DFT results

| Formula | Symmetry | Functional | Remark | E_form [eV per atom] | experimental value |
|---|---|---|---|---|---|
| Ti3Ni3GeSi2 | P-62m | r²SCAN | - | -0.77 | - |
| orthorhombic ordered Al0.25In0.75O | #38 | r²SCAN | - | -1.81 | - |
| tetragonal SrGaSi | #109 | r²SCAN | - | -0.50 | - |
| monoclinic ordered Al0.5Ga0.5VO4 | #12 | r2SCAN+D3(BJ)-ATM | - | -2.60 | - |
| NaHSe | P21/m | RPA@r2SCAN | - | -0.73 | NaHSe (II, R-3m): formation enthalpy -27.8 kcal/mol |
| trigonal InAl2P2Sb | #156 | r²SCAN | - | -0.39 | - |
| Zr4AuCu | Cmmm | MACE-MPA-0 (machine-learned potential) | - | -0.27 | - |
| monoclinic ordered InAlTe1.5S1.5 | #8 | HSE06+D3(BJ) | - | -0.61 | - |
| monoclinic ordered NbAs0.25P0.75 | #5 | mBEEF | doubtful: it includes the strain energy of another functional's geometry | -0.92 | - |
| trigonal ordered Sn0.0625Ge0.75Si0.1875 | #156 | LDA | - | 0.04 | - |
| cubic CdRuPdIn | #216 | MS2 | doubtful: it includes the strain energy of another functional's geometry | -0.13 | - |
| orthorhombic ScRhPdCu | #47 | PBEsol | - | -0.65 | - |
| tetragonal OsGaAl | #107 | WC | doubtful: it includes the strain energy of another functional's geometry | -0.35 | - |
| orthorhombic Nb5Al3 | #65 | PET-MAD-S 1.6 (machine-learned potential) | - | -0.28 | - |
| triclinic Sc4La3GaO12 | #2 | vdW-DF-C09 | doubtful: it includes the strain energy of another functional's geometry | -3.39 | - |
| monoclinic MgCd2STe2 | #8 | PBEsol | - | -0.62 | - |
| rhombohedral Au3GaAlSb5 | #160 | HSE06 | - | 0.05 | - |
| monoclinic YAgS2 | #5 | vdW-DF-cx | - | -1.57 | - |
| trigonal Pd2AgSn2 | #164 | PET-OMat-S (machine-learned potential) | - | -0.38 | - |
| tetragonal CaCo2SiPb | #107 | LDA | doubtful: it includes the strain energy of another functional's geometry | -0.35 | - |
| Ge3S3Se2Te | P3m1 | optPBE-vdW | - | -0.16 | - |
| cubic Sc2IrCo | #225 | r²SCAN | - | -0.78 | - |
| tetragonal Ca3Zn2Ga | #123 | HSE06 | - | -0.27 | - |
| tetragonal Cu2ZnSiSe4 | #121 | r²SCAN | doubtful: it includes the strain energy of another functional's geometry | -0.49 | - |